DFT results

DFT-r2SCAN run on 4H-silicon carbide, Al substituting for C (Al_C), on the 2b site with 4 Si neighbours at a mean 1.88 Å (remark: the spin is unsure; this charge state isn't settled) finished: Al site-projected magnetic moment inside the PAW augmentation sphere, defect charge +4 = 0.02 Bohr magnetons